crystal; space group; case; functional; result; measured
tetragonal RbPb2Br5; I4/mcm; -; r²SCAN+rVV10; "mass per unit volume 5.88 g/cm3; E_hull (compound itself excluded from the hull) -22 meV atom⁻¹; energy of cohesion 3.13 eV per atom"; -
tetragonal CsGdOs4Si2As2; P4/mmm; -; r2SCAN; "mass per unit volume 10.02 g/cm3; E_hull (compound itself excluded from the hull) 127 meV atom⁻¹; energy of cohesion 5.72 eV per atom; density of states at the Fermi level 0.29 per eV per atom"; -
orthorhombic Li4MgPd4Cu; Cmmm; -; PBEsol; "mass per unit volume 6.52 g/cm3; E_hull (compound itself excluded from the hull) 34 meV atom⁻¹; density of states at the Fermi level 0.24 per eV per atom"; -
monoclinic CsLiB2C14; P2/m; -; r2SCAN; "mass per unit volume 2.52 g/cm3; E_hull (compound itself excluded from the hull) 13 meV atom⁻¹; energy of cohesion 6.87 eV per atom"; -
millerite (NiS); R3m; no spin; r2SCAN; "mass per unit volume 5.54 g/cm3; energy of cohesion 4.23 eV per atom; density of states at the Fermi level 0.458 per eV per atom"; "NiS (millerite, R3m): cohesive energy 4.12 eV per atom; NiS (rhombohedral, R3m): density 5.5 g/cm³"
monoclinic Ti4SnGe6TcF32; Cm; -; r²SCAN+rVV10; "mass per unit volume 3.76 g/cm3; E_hull (compound itself excluded from the hull) 71 meV atom⁻¹; energy of cohesion 4.71 eV per atom"; -
triclinic Hg2NbVO6; P1; -; optB88-vdW; "mass per unit volume 7.25 g/cm3; E_hull (compound itself excluded from the hull) 40 meV atom⁻¹"; -
Al2Ti2S7; P-3m1; -; vdW-DF3-opt2; "mass per unit volume 2.95 g/cm3; E_hull (compound itself excluded from the hull) 34 meV atom⁻¹; density of states at the Fermi level 0.12 per eV per atom"; -
Ta5CN4; P63/mmc; -; r2SCAN; "mass per unit volume 14.92 g/cm3; E_hull (compound itself excluded from the hull) 45 meV atom⁻¹; energy of cohesion 7.83 eV per atom; density of states at the Fermi level 0.18 per eV per atom"; -
monoclinic BaAg7FeV7F48; C2/m; -; r2SCAN; "mass per unit volume 3.91 g/cm3; E_hull (compound itself excluded from the hull) 30 meV atom⁻¹; energy of cohesion 4.18 eV per atom"; -
Mn7Pt2I14; P-3; -; r²SCAN+U+rVV10; "mass per unit volume 5.65 g/cm3; E_hull (compound itself excluded from the hull) 118 meV atom⁻¹"; -
orthorhombic CrSnAs2; I212121; -; HSE06+D3; "mass per unit volume 5.61 g/cm3; E_hull (compound itself excluded from the hull) 179 meV atom⁻¹"; -
rhombohedral MnRu3Ga4; R-3m; -; r2SCAN; "mass per unit volume 9.72 g/cm3; E_hull (compound itself excluded from the hull) 26 meV atom⁻¹; energy of cohesion 4.55 eV per atom; density of states at the Fermi level 0.29 per eV per atom"; -
orthorhombic SrMgPd; Pnma; -; r2SCAN; "mass per unit volume 4.84 g/cm3; E_hull (compound itself excluded from the hull) -23 meV atom⁻¹; energy of cohesion 3.07 eV per atom; density of states at the Fermi level 0.40 per eV per atom"; -
CdSc7In8Te16; C2/m; -; r²SCAN+rVV10; "mass per unit volume 5.87 g/cm3; E_hull (compound itself excluded from the hull) 32 meV atom⁻¹; energy of cohesion 3.79 eV per atom; density of states at the Fermi level 0.07 per eV per atom"; -
rhombohedral GeSe; R3m; -; r²SCAN+D4; mass per unit volume 5.42 g/cm3; GeSe (orthorhombic, Pnma): density 5.6 g/cm³ (298 K)